Computed values

At the PBE level, Mn₃Co₆Ga₂Sn (space group P3̄m1) (remark: doubtful) shows a magnetic moment of 0.52 μB per atom.
At the PBEsol level, MgZrRuAl (space group F-43m) (on the lattice of MgZrRuGa) shows a mean distance to the nearest neighbour of 2.783 Å and a mean distance from the Al site to its 8 nearest neighbours of 2.783 Å.
At the PET-OMat-S (machine-learned potential) level, NiTeSe (space group P3m1) (+1% uniaxial strain along [0001]) shows an energy relative to the unstrained cell of 0.376 meV/atom and a uniaxial stress, positive in tension of 0.520 GPa.
According to r2SCAN+D3(BJ), GeC (space group P63/mmc) (remark: doubtful) has a lowest optical phonon at the zone centre (negative if imaginary) of 51.27 cm⁻¹.
According to rSCAN, Co₂MoVP₄ (space group P6̄m2) has a density of states within about 0.2 eV of the Fermi level of 0.409 states/eV per atom.
According to r2SCAN, CaPbZrNbO₆ (space group P4mm) (at 5 GPa) has a density of states within about 0.2 eV of the Fermi level of 0.304 states/eV per atom.
According to PBE+U, Cs₄CaNi₃F₁₂ (space group R3̄m) has a volume of 17.5 Å³ per atom.
At the PET-MAD-S 1.6 (machine-learned potential) level, TiGeO₄ (space group Cmmm) shows a volume of 9.9 Å³ per atom.
At the PBEsol level, Ti₃C₂ MXene (space group P6₃/mmc) shows a volume of 12.0 Å³ per atom.
According to r2SCAN, wurtzite AlP (space group P63mc) has a volume of 20.5 Å³ per atom.
At the PBEsol level, ordered In₀.₆₂₅Ga₀.₃₇₅Te (space group C2) (remark: doubtful: the gap is so narrow that the bands may be crossed or inverted) shows a computed band gap of 0.06 eV.
According to AM05, Ba₂ZrTiO₆ (space group Pmm2) (-2.25% biaxial strain in the (001) plane, other dimensions held) (remark: doubtful: it includes the strain energy of another functional's geometry) has an energy relative to the unstrained cell of -4.556 meV/atom.
According to HSE06, ordered InP₀.₅As₀.₅ (space group I4̄2d) (+1.5% uniaxial strain along [001]) has a computed smallest direct gap of 0.601 eV.
According to r2SCAN, PbSi₃C₄ (space group Cm) has an electron effective mass of 0.46 electron masses.
At the GW (G0W0 from PBE) level, cubic PbTiO₃ shows a computed band gap of 3.04 eV.
At the PBEsol level, a sheet of Pt2Se3S shows an ionization energy of 5.83 eV.